1. W replacing Zn near the interface of an amorphous Al2O3 layer on amorphous InGaZn4O7, a-Al2O3 side of interface 1, d = 0.0 Å: r2SCAN meta-GGA (remark: one site in one model; the same calculation in HSE06 missed its lab check) thermodynamic charge-state transition energy (+4/+3) measured from the valence band top of amorphous InGaZn4O7 1.04 eV